First-principles data

According to PET-OMat-S (machine-learned potential), Al<sub>3</sub>PAs<sub>2</sub> [I-4m2, tetragonal] has a lowest optical phonon at the zone centre (negative if imaginary) of 89.85 cm⁻¹.